Computed values

clean (110) surface of InP, reaction H2S(g) → SH* + H* (dissociative adsorption; SH goes to the In atom and H to the P atom) at two top atoms that surface each other across a trough (bare In and bare P), simulation cell of area 1.47 nm² by r2SCAN+rVV10 => TS bond length of the new S-In bond 2.61 Å, TS bond length of the new H-P bond 1.70 Å, TS bond length of the scissile S-H bond 1.72 Å, saddle-point imaginary-mode frequency (lower bound) 570 cm^-1